Computed values

V on a Ge(110) substrate
functional: r2SCAN
specific interface energy γ$_{i}$: 0.170 J m⁻²

junction between Si$_{0.40625}$Ge$_{0.59375}$ and Si, pseudomorphic on Si$_{0.75}$Ge$_{0.25}$(001)
functional: HSE06 with spin–orbit coupling
electron barrier from Si$_{0.40625}$Ge$_{0.59375}$ into Si: -0.367 eV
hole barrier from Si$_{0.40625}$Ge$_{0.59375}$ into Si: 0.495 eV
calculated band gap of Si$_{0.40625}$Ge$_{0.59375}$: 0.834 eV
calculated band gap of Si: 0.961 eV

Imma Zn2SnO4(101) [spinel (111)] on P-3m1 CaO2H2(0001)
functional: r2SCAN+rVV10
W$_{sep}$: 0.970 J m⁻²
smallest cross-interface atomic separation: 1.67 angstrom
interface dipole potential step ΔV: 3.15 eV

InOCl/PtSe$_{2}$ heterobilayer
functional: r2SCAN+rVV10 with HSE06 band edges
remark: this method failed a lab check: barrier for holes
hole barrier from PtSe$_{2}$ into InOCl: 2.84 eV

F-43m YPtSb(110) on Pm-3m BaSnO3(110), fit 2
functional: r2SCAN+rVV10 with HSE06 band edges
hole barrier from YPtSb into BaSnO$_{3}$: 3.61 eV
electron barrier from BaSnO$_{3}$ into YPtSb: 1.67 eV

P4/nmm Bi2OS2(001) on Pnma BaH2(100)
functional: r2SCAN+rVV10
W$_{sep}$: 0.824 J m⁻²
smallest cross-interface atomic separation: 2.40 angstrom
interface dipole potential step ΔV: 0.874 eV

Cmce Bi$_{2}$TeO$_{6}$(010) covered by Pm-3n Nb$_{3}$Sn(100)
functional: r2SCAN+rVV10 with HSE06 band edges
remark: this method failed a lab check: a barrier's change between two metals on one substrate
electron injection barrier: 0.183 eV
hole injection barrier: 2.78 eV

film of Pm-3m Ca$_{3}$PN(110) on Fd-3m Ge(110)
functional: r2SCAN+rVV10 with HSE06 band edges
hole barrier from Ca$_{3}$PN into Ge: -0.486 eV
electron barrier from Ge into Ca$_{3}$PN: 0.461 eV

I4$_{1}$/amd HfSiO$_{4}$(101)/R-3m Sr$_{3}$V$_{2}$O$_{8}$(01-15) junction
functional: r2SCAN+rVV10
W$_{sep}$: 1.62 J m⁻²
smallest cross-interface atomic separation: 2.07 angstrom
interface dipole potential step ΔV: -0.619 eV

junction between In$_{0.5}$Ga$_{0.5}$Sb and In$_{0.0625}$Al$_{0.9375}$Sb, pseudomorphic on In$_{0.25}$Al$_{0.75}$Sb(001)
functional: HSE06 with spin–orbit coupling
electron barrier from In$_{0.5}$Ga$_{0.5}$Sb into In$_{0.0625}$Al$_{0.9375}$Sb: 0.686 eV
hole barrier from In$_{0.5}$Ga$_{0.5}$Sb into In$_{0.0625}$Al$_{0.9375}$Sb: 0.434 eV
calculated band gap of In$_{0.5}$Ga$_{0.5}$Sb: 0.271 eV
calculated band gap of In$_{0.0625}$Al$_{0.9375}$Sb: 1.39 eV

film of Fm-3m NiO(100) on I4/mcm CsN$_{3}$(112)
functional: r2SCAN+rVV10 with HSE06 band edges
hole barrier from NiO into CsN$_{3}$: 1.17 eV
electron barrier from CsN$_{3}$ into NiO: 0.391 eV

P42/mnm TaO2(100) on Pm-3m MgPd(111)
functional: r2SCAN+rVV10
W$_{sep}$: 1.47 J m⁻²
smallest cross-interface atomic separation: 1.93 angstrom
contact potential difference: 0.0558 eV

Pm-3m NbO(100)/I4/mmm In(001) junction
functional: r2SCAN+rVV10
W$_{sep}$: 2.47 J m⁻²
smallest cross-interface atomic separation: 2.87 angstrom
contact potential difference: -1.12 eV

film of Fm-3m Rb$_{2}$Se(111) on R-3 In$_{6}$WO$_{12}$(0001)
functional: r2SCAN+rVV10 with HSE06 band edges
hole barrier from Rb$_{2}$Se into In$_{6}$WO$_{12}$: 3.20 eV
electron barrier from In$_{6}$WO$_{12}$ into Rb$_{2}$Se: 2.11 eV

film of F-43m ScPtSb(100) on Pm-3m BaSnO$_{3}$(100)
functional: r2SCAN+rVV10 with HSE06 band edges
hole barrier from ScPtSb into BaSnO$_{3}$: 3.13 eV
electron barrier from BaSnO$_{3}$ into ScPtSb: 1.32 eV

Fd-3m ZnCr$_{2}$O$_{4}$(100) covered by Pm-3m LaPd$_{3}$(100)
functional: r2SCAN+rVV10 with HSE06 band edges
remark: this method failed a lab check: a barrier's change between two metals on one substrate
electron injection barrier: 2.17 eV
hole injection barrier: 2.09 eV

P63/mmc Ti(10-10) on Immm Rb2PtS2(011)
functional: r2SCAN+rVV10
smallest cross-interface atomic separation: 2.35 angstrom
interface dipole potential step ΔV: 2.77 eV

EuRuSi2 (P21/m)
functional: r2SCAN
bulk modulus K: 116 GPa

film of Fm-3m CaF$_{2}$(111) on Pbam Ca$_{2}$SnO$_{4}$(010)
functional: r2SCAN+rVV10 with HSE06 band edges
hole barrier from CaF$_{2}$ into Ca$_{2}$SnO$_{4}$: -2.72 eV
electron barrier from Ca$_{2}$SnO$_{4}$ into CaF$_{2}$: 2.30 eV

P6$_{3}$/mmc C(0001)/P-4m2 AlInAs$_{2}$(100) [zincblende (110)] junction
functional: r2SCAN+rVV10
remark: this method failed a lab check: work of separation
W$_{sep}$: 0.249 J m⁻²

cubic perovskite BaMoO3 (Pm-3m)
functional: r2SCAN
average volume per atom: 13.3 Å3/atom

amorphous SiO2/HfO2 with an oxide layer of 50% Ce and 50% Yb
functional: r2SCAN
remark: a learned potential made the glass
ΔV$_{th}$: -0.383 V
increase in stack thickness: 2.76 angstrom
ΔE per cation vs. crystalline oxide: 0.322 eV

P6/mmm TaB$_{2}$(10-11)/P31c Ge$_{3}$N$_{4}$(10-10) junction
functional: r2SCAN+rVV10
remark: this method failed a lab check: work of separation
W$_{sep}$: 2.24 J m⁻²

GaIn$_{7}$P$_{8}$ (No. 216)
functional: r2SCAN+rVV10
bulk modulus K: 72 GPa

R-3m Ba$_{3}$As$_{2}$O$_{8}$(0001)/Fm-3m ZrO$_{2}$(111) junction
functional: r2SCAN+rVV10
W$_{sep}$: 0.330 J m⁻²
smallest cross-interface atomic separation: 2.92 angstrom
interface dipole potential step ΔV: -0.343 eV

film of C2/m MnPS$_{3}$(001) on P6$_{3}$mc AlN(10-10)
functional: r2SCAN+rVV10 with HSE06 band edges
hole barrier from MnPS$_{3}$ into AlN: -0.0595 eV
electron barrier from AlN into MnPS$_{3}$: -2.72 eV

I-42d SiO$_{2}$(101)/R-3c InF$_{3}$(01-12) junction, fit 2
functional: r2SCAN+rVV10
smallest cross-interface atomic separation: 1.59 angstrom

AlCu$_{2}$BSe$_{4}$ (No. 82), (102)-oriented surface
functional: r2SCAN
surface energy: 0.45 J m⁻²

film of P-3m1 SrZn$_{2}$As$_{2}$(10-11) on F-43m GaAs(110)
functional: r2SCAN+rVV10 with HSE06 band edges
hole barrier from SrZn$_{2}$As$_{2}$ into GaAs: 0.683 eV
electron barrier from GaAs into SrZn$_{2}$As$_{2}$: 0.465 eV

amorphous Al0.5Ga0.5O1.09N0.27 on GaN
functional: dielectric-dependent PBE0
remark: a learned potential made the glass
calculated dielectric film band gap (E$_{g}$): 4.86 eV

P6$_{3}$/mmc La(0001)/P-3m1 SrZn$_{2}$As$_{2}$(0001) junction
functional: r2SCAN+rVV10
remark: this method failed a lab check: work of separation
W$_{sep}$: 2.02 J m⁻²

TiSi on an InAlP$_{2}$(110) substrate
functional: r2SCAN with HSE06 band edges
remark: this method failed a lab check: a barrier's change between two contacts on one III–V crystal; this method failed a lab check: a barrier's change between two nitrides or other such compounds on Si or Ge
electron injection barrier: 1.02 eV
hole injection barrier: 1.21 eV